Computed values

| compound | symmetry | system | theory | remark | result |
|---|---|---|---|---|---|
| Ba₂Mg₃In₄Al | C222 | Sn-for-Mg substitution (4-fold site), 1 in every 9 substituted | r²SCAN | - | density of states within about 0.4 eV of the Fermi level 0.396 states/eV per atom |
| Cu₉Sn₂Sb | C2/m | - | GGA-PBEsol | - | density of states within about 0.4 eV of the Fermi level 0.293 states/eV per atom |
| K4W2OCl10 | I4/mmm | neutral Cl vacancy (3-fold site), 34-atom cell | HSE | - | density of states within about 0.4 eV of the Fermi level 0.324 states/eV per atom |
| ZnPbTi₄N₂ | P-6m2 | O-for-N substitution, 25% O substitution | r2SCAN+rVV10 | - | density of states within about 0.4 eV of the Fermi level 0.597 states/eV per atom |
| Ca2Pt4AgGa3 | P-4m2 | Zn substituting for Ga (5-fold site), 1 in 12 | r²SCAN | - | density of states within about 0.4 eV of the Fermi level 0.343 states/eV per atom |
| Y₃ZrAs₄ | Cmmm | P-for-As substitution (next to 4 Y and 2 Zr), 1 in every 16 substituted | HSE | - | density of states within about 0.4 eV of the Fermi level 0.211 states/eV per atom |
| W₂Ir₅Pt | Amm2 | - | AM05 | - | density of states within about 0.4 eV of the Fermi level 0.676 states/eV per atom |
| In₂SiO | Fdd2 | - | OFR2 | doubtful: the average over energy may be far from the value at the Fermi level itself, and can even change the other way | density of states within about 0.4 eV of the Fermi level 0.142 states/eV per atom |
| L12 MnPt3 | Pm-3m | Ga substituting for Mn, 1 in 8 | DFT-LDA | - | density of states within about 0.4 eV of the Fermi level 0.798 states/eV per atom; spin polarisation near the Fermi level 36.77 %; net spin moment of the cell 28.58 μB; largest spin moment on one atom 3.631 μB |
| W₂TiMoSi₄ | Pmm2 | - | r2SCAN+SOC | - | density of states within about 0.4 eV of the Fermi level 0.461 states/eV per atom |
| Cr₆AlP | Pm-3 | neutral Cr-on-Al antisite, simulation box of 32 atoms | GGA-PBEsol | - | density of states within about 0.4 eV of the Fermi level 0.776 states/eV per atom |
| ScV₂AlO₆ | R3 | neutral Sc-on-Al antisite, simulation box of 40 atoms | r²SCAN | doubtful: the run may have ended in a false, metastable or unconverged electronic or spin state | density of states within about 0.4 eV of the Fermi level 0.277 states/eV per atom; spin polarisation near the Fermi level 100 % |
| Ni₅GeS₂ | I4/mmm | neutral Ge-on-S antisite, simulation box of 32 atoms | r2SCAN+rVV10 | - | density of states within about 0.4 eV of the Fermi level 0.540 states/eV per atom |
| NbW₃ | Fm-3m | neutral vacancy on the W sublattice (next to 4 Nb and 4 W), simulation box of 32 atoms | HISS | - | density of states within about 0.4 eV of the Fermi level 0.403 states/eV per atom |
| Ti₅In₂ | C2/m | Cd-for-In substitution, 1 in every 8 substituted | DFT-LDA | - | density of states within about 0.4 eV of the Fermi level 1.204 states/eV per atom |
| Ca₆Mg₂N | Fm-3m | - | r²SCAN | - | density of states within about 0.4 eV of the Fermi level 0.750 states/eV per atom |